First-principles data

* Ti3SiO8 (P2/m), -3.6% biaxial strain in the (001) plane: GFN1-xTB (tight binding) (remark: doubtful) electron effective mass 1.38 m_e
* Cu2GaBS4 (No. 82): vdW-DF-cx (remark: doubtful) electron effective mass 0.25 m_e